DFT results

1. NbWTe4, 2D slab: r²SCAN (remark: doubtful: it includes the strain energy of another functional's geometry) heat of formation -0.26 eV/atom
2. GeTe (space group P6$_{3}$/mmc, #194): r²SCAN (remark: doubtful: it includes the strain energy of another functional's geometry) heat of formation 0.08 eV/atom; vs experiment: GeTe (R3m): formation enthalpy -7.8 kcal/mol (298 K)
3. RhRu$_{2}$ (space group P$\bar{3}$m1, #164): MACE-MPA-0 (machine-learned potential) heat of formation 0.07 eV/atom
4. ScGe$_{2}$BiSe$_{5}$ (space group P3m1, #156): LDA (remark: doubtful: it includes the strain energy of another functional's geometry) heat of formation -0.61 eV/atom
5. TiSiC$_{2}$ (space group P3m1, #156): LDA (remark: doubtful: it includes the strain energy of another functional's geometry) heat of formation -0.10 eV/atom
6. ZnPbPSb (space group I2$_{1}$2$_{1}$2$_{1}$, #24): r2SCAN+rVV10+SOC (remark: doubtful: it includes the strain energy of another functional's geometry) heat of formation 0.03 eV/atom
7. DyTlSeTe (space group R3m, #160): MACE-MPA-0 (machine-learned potential) heat of formation -1.24 eV/atom
8. InGaAlSb3 (space group P3m1): PET-MAD-S 1.6+D3(BJ) (machine-learned potential) heat of formation -0.20 eV/atom
9. TaNbMo$_{2}$ (space group Pmmm, #47): PET-OMat-S (machine-learned potential) heat of formation -0.08 eV/atom
10. HfSnS$_{4}$ (space group Cm, #8): PBEsol heat of formation -0.81 eV/atom
11. Li$_{2}$NaGa$_{2}$ (space group I4/mmm, #139): PBEsol heat of formation -0.04 eV/atom
12. MgCdHgTe$_{3}$ (space group P3m1, #156): LDA heat of formation -0.41 eV/atom
13. NbMo3N4 (space group P-6m2): PBEsol heat of formation -0.77 eV/atom
14. Ti$_{3}$NiSi$_{4}$ (space group Pm, #6): PBE heat of formation -0.55 eV/atom
15. V$_{6}$SnGe (space group P$\bar{6}$m2, #187): optB86b-vdW (remark: doubtful: it includes the strain energy of another functional's geometry) heat of formation -0.10 eV/atom
16. B$_{2}$NAs (space group Cmm2, #35): optB88-vdW heat of formation 0.04 eV/atom
17. CrCoAs$_{2}$ (space group Pmc2$_{1}$, #26): PBEsol heat of formation -0.28 eV/atom
18. Hf2TaC3 (space group C2/m), C2/m order with 50% unlike pairs: PBEsol heat of formation -0.92 eV/atom
19. CrVBi$_{2}$ (space group P$\bar{3}$m1, #164): PBEsol heat of formation 0.41 eV/atom
20. SnCd$_{5}$O$_{6}$ (space group P31m, #157): PBEsol+D3(BJ) (remark: doubtful: it includes the strain energy of another functional's geometry) heat of formation -1.05 eV/atom
21. LiPd (space group P$\bar{6}$m2, #187): SevenNet-l3i5 (machine-learned potential) heat of formation -0.44 eV/atom
22. Cr$_{2}$Re$_{2}$O$_{9}$ (space group Fdd2, #43): PBE+U heat of formation -1.95 eV/atom
23. ZrVSi$_{4}$ (space group P2, #3): LAK (remark: doubtful: it includes the strain energy of another functional's geometry) heat of formation -0.30 eV/atom
24. Cs$_{6}$FeCoO$_{5}$ (space group Cm, #8): PBE+U heat of formation -1.40 eV/atom
25. La$_{2}$RuAlO$_{6}$ (space group P4/mmm, #123): PBE heat of formation -2.65 eV/atom
26. Au$_{2}$BiSbS$_{4}$ (space group Cc, #9): PBE heat of formation -0.20 eV/atom
27. KAgTa$_{2}$O$_{6}$ (space group R32, #155): MACE-MPA-0 (machine-learned potential) (remark: doubtful) heat of formation -2.48 eV/atom
28. HgMnF$_{3}$ (space group Cmcm, #63): PBE+U heat of formation -2.24 eV/atom
29. Sc$_{5}$GaN$_{6}$ (space group P$\bar{6}$m2, #187): r²SCAN heat of formation -1.76 eV/atom
30. defect chalcopyrite HgGa2S4 (space group I-4): PBE+D3(BJ) heat of formation -0.66 eV/atom
31. FeRhNi2 (space group P3m1): r²SCAN (remark: doubtful: it includes the strain energy of another functional's geometry) heat of formation 0.04 eV/atom
32. Mg2PbP2 (space group P-4m2): PBE heat of formation -0.26 eV/atom